r2SCAN+rVV10 run on potassium adatom on copper (100) (remark: this method missed its lab check on metal adatoms) finished: energy change on adsorbing an isolated atom on the surface (negative if bound) = -2.316 eV
HSE06 on r2SCAN geometries run on non-crystalline InGaZnO4, O atom (neighbours Ga at 2.03 Å (which has 5 O), Ga at 2.07 Å (5 O), In at 2.08 Å (5 O), In at 2.20 Å (6 O); 2.53 Å from the defect) at an O vacancy holding two H (charge +1; as two H on metals; the missing O was bonded to 3 In and 1 Zn; nearest metals Zn at 1.7 Å, In at 2.3 Å, In at 2.3 Å, In at 2.5 Å and Zn at 3.0 Å) (remark: a learned potential made the glass; the structure isn't a minimum in HSE06; this form is never the stable one in HSE06) finished: ¹⁷O a_iso = -12.0 MHz, ¹⁷O hyperfine coupling Axx (smallest-magnitude principal value) = -1.8 MHz, ¹⁷O hyperfine principal value (intermediate in magnitude) = -1.9 MHz, ¹⁷O hyperfine coupling Azz (largest-magnitude principal value) = -32.3 MHz
HSE06 on r2SCAN geometries run on amorphous In-Ga oxide (In:Ga = 1:1), H atom (neighbours Ga at 1.58 Å (which has 3 O), In at 2.02 Å (5 O); nearest O at 2.51 and 2.64 Å) at an O vacancy holding one H (charge -1; as H on metal; the missing O was bonded to 3 In and 1 Ga; nearest metals In at 2.0 Å, Ga at 2.1 Å, In at 2.2 Å, In at 2.4 Å and Ga at 3.2 Å) (remark: such values missed their lab check, which had only other elements; a learned potential made the glass; it may ionize in a larger cell; metals trap two of the electrons, and in HSE06 such forms are almost never as stable as charge +1) finished: NQCC C_Q for ²H = 0.096 MHz, ηQ = 0.06
RPBE on r2SCAN+rVV10 geometries run on single Ru atom on free-standing graphene with a V_C monovacancy, 2% biaxial tensile strain (remark: not checked against measurements; leaving the opening costs more) finished: ΔE‡ for passage through the sheet, relative to the landing site = 3.56 eV
r2SCAN+rVV10 run on bare Si(001) slab with the (2×1) reconstruction, band of the wag of BH2 bonded to Si (one mode per cell) at the reacting site after the step BH3(g) → BH2* + H* (at the two atoms of one dimer (bare Si and bare Si)), slab model with a cell area of 2.4 nm² (remark: the product may have lower forms) finished: harmonic vibrational wavenumber ν̃ = 859 1/cm, harmonic frequency with H replaced by D = 666 1/cm
optB88-vdW//rev-vdW-DF2 run on C2H5 adsorbed on Al-terminated θ-CuAl2(001), periodic surface cell of 1.46 square nanometres (remark: not checked against measurements; the surface itself rearranges) finished: mean reaction energy per adsorbate for forming the adlayer from CH4(g) and H2(g), at 10.3 nm⁻² = 1.75 eV
HSE06 on r2SCAN geometries run on amorphous InGaZnO_x (In/Ga/Zn molar ratio 2/1/2), In atom (neighbours O at 2.11, 2.19, 2.20, 2.20, 2.21 and 2.62 Å; nearest metal Zn at 3.09 Å; 4.89 Å from the defect) at an O vacancy (charge +1; the missing O was bonded to 2 In and 2 Zn; nearest metals In at 2.3 Å, In at 2.3 Å, Zn at 2.7 Å, Zn at 3.1 Å and In at 3.7 Å) (remark: a learned potential made the glass; it may ionize in a larger cell; this form is never the stable one in HSE06) finished: site-projected s spin magnetisation (PAW sphere) = 0.010 electrons, p contribution to the atom's net spin in its projector augmented-wave (PAW) sphere = 0.002 electrons, d-projected spin population within the atomic PAW sphere = 0.000 electrons
CCSD(T)//ωB97X-D3(BJ) run on gas-phase electron-impact dissociative ionization e + ZnCl2(CO) → ZnCl(CO)⁺ + Cl + 2e (remark: not checked against measurements) finished: thermochemical threshold at 0 K = 11.58 eV
RPBE//rev-vdW-DF2 run on elementary step CH3CH2OH* → CH3CHOH* + H* on EtCp-covered Ru(0001) (1.9 EtCp nm⁻²), periodic surface cell of 1.59 square nanometres finished: Ea,rev (from separately adsorbed products) = 1.44 eV, transition-state energy relative to the gas-phase reactant = 1.77 eV
HSE06 run on 4H-SiC (P6_3mc, No. 186), (H_i–Cl_C) defect complex, most stable configuration of each charge state (remark: not checked against measurements) finished: formation energy change ΔE_form of the defect in charge state 0 for a -1.5% hydrostatic change in cell volume = 328 meV, formation energy change ΔE_form of the defect in charge state 0 for a +1.5% hydrostatic change in cell volume = -324 meV, formation energy at -2% (001) biaxial strain relative to the unstrained crystal, q = 0 = 787 meV, formation energy at +2% (001) biaxial strain relative to the unstrained crystal, q = 0 = -845 meV, change in defect formation energy at -1% strain under uniaxial stress along [100] for charge state 0, most favorable orientation = 126 meV, change in defect formation energy at +1% strain under uniaxial stress along [100] for charge state 0, most favorable orientation = -185 meV
ωB97X-D3(BJ) run on gaseous ZrCl(OH)2⁻, singlet, anion of: chlorodihydroxozirconium finished: zero-point energy = 0.652 eV, ω_min (harmonic) = 80 1/cm, highest vibrational frequency in the harmonic approximation = 3825 1/cm
transition-state theory on optB88-vdW//r2SCAN+rVV10 run on amorphous SiO2 with 4.1 OH per 100 Å² of surface, reaction [C5H13O2Si]* + Ru(PhEt)(Et-chd) → [C5H13O2Si]Ru(PhEt)* + Et-chd (Ru(PhEt)(Et-chd) = (1-ethyl-1,4-cyclohexadiene)(ethylbenzene)ruthenium) at a full inhibitor layer of trimethoxy(propyl)silane (bound by Si(nPr)(OMe)3 + H* → SiC5H13O2* + CH4O; 2.8 per nm²), 10 Pa gas pressure, 1.45 nm² cell (remark: not checked against measurements; crowded by its periodic images; from a constrained structure, not a true saddle; one patch of a glass that a learned potential made; the constraint may raise the top; the slab has a lower form; the true top may be higher; with estimated vibrations) finished: log10 of the net rate per site in s⁻¹ at 150 °C, for this reaction in the absence of competing ones = -27.6, log10 of the net rate per site in s⁻¹ at 250 °C, for this reaction in the absence of competing ones = -22.7, log10 of the net rate per site in s⁻¹ at 350 °C, for this reaction in the absence of competing ones = -19.4
DD-r2SCAN run on HfZrO4 (Pc), W on Hf's site, net spin 1 μB at charge -3 and 0 μB at charge -4 (remark: such values missed their lab check) finished: vertical optical ionization energy, electron to the conduction band, initial charge state -4 = 1.70 eV
r2SCAN run on Al adatom on Al/Cu-terminated D513 Cu2Al3(10-10), most stable termination, unreconstructed (remark: not checked against measurements; this ideal face wouldn't be stable in equilibrium) finished: harmonic TST attempt frequency for the [010] hop = 45 THz, imaginary frequency of the transition state for diffusion along [010] (absolute value) = 0.7 THz
r2SCAN+rVV10 run on GaCl3 adsorbed on bare Ir(111), coverage 0.98 per nm², reacted: split into GaCl2 (on Ir) and Cl (on Ir), 1 Ga-Cl bond opened (remark: this method missed its lab check; counts from the monomer, though the vapour can be largely dimers; other products may be lower) finished: adsorption energy of the reacted state relative to the gas-phase molecule (negative if exothermic) = -2.72 eV
HSE06 run on beta-Ga2O3 (C2/m), Si on Ga's site next to a vacancy of Ga, charge -1, spin 1/2, on the Ga site with 4 O at a mean 1.84 Å and the Ga site with 4 O at a mean 1.84 Å, about Cs symmetry (remark: this charge is never the stable one) finished: integrated spin density summed over all Ga sites = -0.02 electrons, integrated spin density summed over all O sites = 1.02 electrons, integrated spin density summed over all Si sites = 0.00 electrons
ωB97M-V/C-PCM//B3LYP-D4 run on silicon–hydrogen bond cleavage by the HF2⁻ ion in water for silicon modeled as a SiH(SiH3)2-H cluster, 3 added explicit waters, c(etchant) = 1 mol/L, along the associative path (remark: this method missed its lab check; the change with temperature is unreliable) finished: log10 of the Eyring rate constant per bond (s⁻¹) at 80 °C and 1 M etchant = -0.4
ωB97M-V//ωB97X-D3(BJ) run on F⁺ elimination from CF3NO⁺ in vacuum to yield CF2NO, parent molecule: trifluoronitrosomethane (remark: not checked against measurements) finished: fragmentation energy at 0 K = 11.86 eV
HSE06 ΔSCF on r2SCAN+rVV10 geometries run on bare monoclinic-phase HfO2 (-111) substrate, Si atom (in SiH3; bonded to 3 H, and to O of the surface) of reacted SiH4 (split into SiH3 (on O) and H (on Hf)), areal coverage of 0.76 per square nanometer (remark: its lab check passed, but had no case like this; other products may be lower) finished: Si 2p3/2 BE (vs. E_vac of the adsorbate-free surface, one-point calibration to experiment) = 105.88 eV
r2SCAN ΔSCF run on metal-insulator-metal structure with W(110) electrodes and an amorphous HfO2 dielectric, Hf atom (bonded to 4 O at 1.95 to 2.21 Å and 2 W at 2.87 to 3.38 Å; 2.7 Å into the amorphous HfO2 from the electrode's outer plane) in a stack (remark: atoms' shifts narrowly missed their lab check; one small model of the interface; the stack has a lower, rebuilt form; a final state screened by an electron from the metal, up to 1 eV under the poorly screened one; the shift's zero is unsure by a few tenths of an eV; the frozen core made Hf's shifts 21% too large in test molecules) finished: Hf 4f core-electron binding energy shift (ΔCEBE), zeroed at the mean for amorphous HfO2 lying 3 to 5.5 Å from the metal = -1.18 eV
r2SCAN+rVV10 run on wurtzite ZnO with Na on 4.17% of the cation sites and Al on 4.17% of the cation sites, stress-free, one quasi-random Zn44Na2Al2O48 cell (remark: this method missed its lab check) finished: optical dielectric constant normal to the c-axis = 4.18, ε∞ (E ∥ c) = 4.24
ωB97M-V//r2SCAN+rVV10 run on HfOF2 in the amorphous phase, reaction Hf* + 4 F* + 3 CH4(g) → Hf vacancy + HfF(CH3)3(g) + 3 HF(g) at a top Hf atom (originally bonded to 6 F), in-plane supercell area: 1.39 nm2 (remark: r2SCAN+rVV10 missed its lab check on which materials etch; one site of one small amorphous model) finished: overall reaction energy per removed atom = 10.08 eV
HSE06 on r2SCAN+rVV10 geometries run on tetragonal (P42/nmc) Hf0.5Zr0.5O2 doped with 6.25 at.% Ge (cation basis), in-plane lattice fixed to the polar phase's (001) plane at +1% biaxial strain, most stable orientation of this phase, one Hf15Zr15Ge2O64 special quasirandom structure (remark: the same calculation in r2SCAN+rVV10 missed its lab check; the tetragonal cell is distorted, and is tetragonal only on average) finished: energy relative to the polar orthorhombic Pca2_1 film = -3.2 meV per formula unit
rev-vdW-DF2 run on the reaction MoO2I2(g) + 2/3 NH3(g) → Mo(s) + 1/3 N2(g) + O2(g) + 2 HI(g) (remark: this method missed its lab check, putting depositions too far uphill) finished: electronic contribution to the reaction energy = 5.99 eV, reaction free energy at 200 °C with each gas at 1 bar = 4.71 eV, reaction free energy at 300 °C with each gas at 1 bar = 4.50 eV, reaction free energy at 400 °C with each gas at 1 bar = 4.29 eV
PBEsol run on Ruddlesden-Popper Sr2TiO4 with 2 Al for Ti and 1 O vacancy in 4 formula units, lowest arrangement found, stress-free, space group Cmmm, the ideal Ruddlesden-Popper cell's axes a ≤ b (remark: not checked against measurements) finished: lattice parameter along the a axis = 3.855 Å, cell length b = 3.856 Å, lattice constant c = 12.308 Å, volume per formula unit = 91.47 Å³, mean interoctahedral B–X–B bond angle = 180.0 degrees
G0W0 from r2SCAN + r2SCAN relaxation energies run on β-Si3N4, Se_N, Wyckoff position 2c, coordinated by 3 Si at an average distance of 1.73 Å (remark: the host's gap may be too narrow; not converged with the cell's size; not checked against measurements) finished: (2+/+) charge transition level above the VBM = 0.46 eV, (+/-) charge transition level above the VBM = 4.15 eV
transition-state theory on optB88-vdW//r2SCAN+rVV10 run on amorphous Al2O3 with 7.2 OH per 100 Å² of surface, reaction [C4H10N]* + MoO2Cl2 → Cl* + [C4H10N]MoO2Cl at a full inhibitor layer of butylamine (bound by BuNH2 + OH* → C4H10N* + H2O; 3.6 per nm²), 10 Pa gas pressure, 1.11 nm² cell (remark: not checked against measurements; from a constrained structure, not a true saddle; one patch of a glass that a learned potential made; the slab has a lower form; with estimated vibrations) finished: log10 of the forward rate constant from the adsorbed state (s⁻¹) at 400 °C = 1.3
binary-encounter-Bethe (BEB) theory on Hartree-Fock orbitals with an ωB97M-V threshold run on gaseous NbCl, name: niobium monochloride (remark: not checked against measurements; Hartree-Fock's electronic state may differ from DFT's) finished: ⟨σ_ion v⟩ for Maxwellian electrons at kT_e = 2 eV = 8.5e-16 m³/s, ⟨σ_ion v⟩ for Maxwellian electrons at kT_e = 3 eV = 4.6e-15 m³/s, ⟨σ_ion v⟩ for Maxwellian electrons at kT_e = 5 eV = 2.2e-14 m³/s, ⟨σ_ion v⟩ for Maxwellian electrons at kT_e = 10 eV = 8.5e-14 m³/s
scalar-relativistic r2SCAN run on Cl + Re system (two neutral atoms in free space), energetically lowest electronic state obtained finished: energy of the next electron configuration found above the lowest at 1.2 Å separation = 0.74 eV, energy of the next electron configuration found above the lowest at 1.3 Å separation = 0.20 eV, energy of the next electron configuration found above the lowest at 1.4 Å separation = 0.03 eV, energy of the next electron configuration found above the lowest at 1.5 Å separation = 0.02 eV, energy of the next electron configuration found above the lowest at 1.6 Å separation = 0.40 eV, energy of the next electron configuration found above the lowest at 1.8 Å separation = 0.87 eV
r2SCAN + SOC run on Co2Si-type Ni2Ge, r2SCAN-relaxed structure, b < a < c finished: G/A (ballistic) across (001) = 0.553 ×10¹⁵ S/m², G/A (ballistic) across (100) = 0.634 ×10¹⁵ S/m², G/A (ballistic) across (010) = 0.602 ×10¹⁵ S/m², G/A (ballistic) across (110) = 0.633 ×10¹⁵ S/m², G/A (ballistic) across (101) = 0.624 ×10¹⁵ S/m², G/A (ballistic) across (011) = 0.599 ×10¹⁵ S/m²
ωB97M-V//PBE0-D3(BJ) run on gas-phase reaction Rh(MeCp)(C4H6) → Rh(C4H6) + MeCp, C4H6: butadiene (remark: not checked against measurements; unsure, as CCSD(T) disagrees) finished: DH_298 (bond dissociation enthalpy) = 415.1 kJ mol⁻¹, G(products) − G(reactants) at 298 K and 1 bar = 350 kJ mol⁻¹, G(products) − G(reactants) at 500 K and 1 bar = 304 kJ mol⁻¹, G(products) − G(reactants) at 700 K and 1 bar = 260 kJ mol⁻¹
B2GP-PLYP-D3(BJ)//ωB97X-D3(BJ) run on gaseous AlF3(PMe3), name: trifluoro(trimethylphosphine)aluminium (remark: not checked against measurements) finished: vertical ionization energy = 10.66 eV, adiabatic IP (cation fragments into a weakly bound complex) = 9.01 eV